A vanadium substitutional on silicon complexed with a boron substitutional on silicon in 4H-SiC (P63mc) (4H polytype, charge -1, spin 1/2, on the hexagonal site of Si and the quasi-cubic site of Si, about C1 symmetry, nucleus: Si with 4 C at 1.85 to 1.89 Å, 3.11 Å from the atom with the most spin) was studied in HSE (remark: the isotropic part lacks core polarization), where its weakest principal silicon-29 hyperfine coupling equals -30.8 MHz, its ²⁹Si principal hyperfine coupling constant (intermediate in magnitude) equals -31.2 MHz and its largest-magnitude principal value of the ²⁹Si hyperfine tensor equals -36.8 MHz.

Within HSE, Ge on Si's site next to S on Si's site in diamond cubic Si (Fd-3m) (charge +1, spin 1/2, about C3v symmetry, nucleus: Si with 4 Si at 2.35 to 2.36 Å, 7.97 Å from the atom with the most spin, mean of 3 alike) (remark: the isotropic part lacks core polarization) is found to have a weakest principal silicon-29 hyperfine coupling of -10.5 MHz, a ²⁹Si principal hyperfine coupling constant (intermediate in magnitude) of -10.9 MHz and a largest-magnitude principal value of the ²⁹Si hyperfine tensor of -12.2 MHz.